A C atom (in CO2; bonded to 2 O, and to C of the surface) of reacted CO2 (turned into C2H3O2 (with CH3 from the slab, on Si)) on CH3-terminated Si(111) (one CH3 per surface Si atom) (surface concentration Γ = 0.87 nm⁻²) was studied in HSE06 ΔSCF on r²SCAN+rVV10 geometries (remark: other products may be lower; less sure, as electrons probably drifted into a level that the hole pulls down), where its C 1s binding energy (referenced to the vacuum level of the adsorbate-free surface, calibrated to one measured line) equals 292.44 eV.

Within HSE06 ΔSCF on r²SCAN+rVV10 geometries, a C atom (in C2F3O2; bonded to 3 F and C) of the adsorbed product of the step OH* + CF3COOH → O2CCF3* + H2O on α-cristobalite SiO2(101) with 4.9 single silanols per nm² (coverage 0.61 per nm²) (remark: its lab check passed, but had no case like this; the product may have lower forms) is found to have a C 1s binding energy (referenced to the vacuum level of the adsorbate-free surface, calibrated to one measured line) of 298.75 eV.

Within RPBE ΔSCF on r²SCAN+rVV10 geometries, a C atom (in C2H5; bonded to 3 H and C) of reacted GaEt3 (split into C4H10Ga (on Al and Ni) and C2H5 (on Al and Ni)) on bare NiAl(110) surface (surface concentration Γ = 1.08 nm⁻²) (remark: its lab check passed, but had no case like this; other products may be lower) is found to have a C 1s BE (vs. EF, one-point calibration to experiment) of 284.66 eV.

Within HSE06 ΔSCF on r²SCAN+rVV10 geometries, a C atom (in C4H12NSi; bonded to N and 3 C) of the adsorbed product of the step O-H* + SiH2(NHtBu)2 → O-SiH2(NHtBu)* + tBuNH2 on hydroxylated α-Al2O3(0001), with 15.3 bridging OH per nm² (coverage 0.73 per nm²) (remark: its lab check passed, but had no case like this; the product may have lower forms) is found to have a C 1s binding energy (referenced to the vacuum level of the adsorbate-free surface, calibrated to one measured line) of 290.75 eV.

A C atom (bonded to 3 H and C) of intact adsorbed EtCOOH on bare Ir(111) (coverage 0.98 per nm²) was studied in RPBE ΔSCF on r²SCAN+rVV10 geometries (remark: its lab check passed, but had no case like this; the hole is probably overscreened in this small cell), where its C 1s BE (vs. EF, one-point calibration to experiment) equals 285.39 eV.

Within RPBE ΔSCF on r²SCAN+rVV10 geometries, a C atom (in C12H10Mo; bonded to 2 C and Mo, and to 2 Ru of the surface; one of 2 alike) of reacted Mo(C6H6)2 (split into C12H10Mo (on Ru) and 2 × H (on Ru)) on pristine ruthenium (0001) substrate (surface concentration Γ = 0.99 nm⁻²) (remark: its lab check passed, but had no case like this; other products may be lower) is found to have a C 1s BE (vs. EF, one-point calibration to experiment) of 284.12 eV.

Within r²SCAN ΔSCF on r²SCAN+rVV10 geometries, a C atom (bonded to 3 H and N; C-N 1.46 Å) of intact adsorbed Zr(NMe2)4 on amorphous Si3N4 surface with 4.3 NH2 and 4.3 NH groups per nm² (surface concentration Γ = 0.86 nm⁻²) (remark: its lab check passed, but had no case like this; one small patch, and a learned potential made the glass; the surface is metastable, as it has a lower form; partly dissociated, with a bond stretched by over 18%; a bond of the surface opens) is found to have a C 1s binding energy (referenced to the vacuum level of the adsorbate-free surface, calibrated to one measured line) of 289.10 eV.

A C atom (in C2H3O2; bonded to 3 H and C) of reacted acetic acid (split into C2H3O2 (on Hf) and H (on O)) on hydroxylated monoclinic HfO2(-111), with 2.3 terminal OH, 2.3 bridging OH and 2.3 H2O per nm² (coverage 0.76 per nm²) was studied in PBEsol ΔSCF on r²SCAN+rVV10 geometries (remark: its lab check passed, but had no case like this; other products may be lower), where its C 1s binding energy (referenced to the vacuum level of the adsorbate-free surface, calibrated to one measured line) equals 290.23 eV.